First-principles data

Crystal & Case & Method & Remark & Initial-state O 1s binding energy relative to the average for oxygen in the defect-free film [eV] & Initial-state O 1s core-level shift (CLS) from the same atom's binding energy in the pristine structure [eV] \\
\hline
amorphous form of InGaZnO4 & O atom (of a hydroxyl; neighbours Ga at 1.88 Å (which has 4 O), Zn at 2.10 Å (5 O), Zn at 2.23 Å (5 O); H at 0.973 Å; 0.97 Å from the defect) at interstitial H (charge +1; as a hydroxyl; nearest metals Ga at 2.4 Å, Zn at 2.5 Å, Zn at 2.7 Å, Zn at 2.8 Å and Ga at 2.9 Å) & DFT-r2SCAN & not checked against measurements; a learned potential made the glass; includes a lasting rearrangement of the glass; without the cell's charged background, about 0.2 eV higher per unit of positive charge; with the core hole its sign may differ & 1.05 & 1.78 \\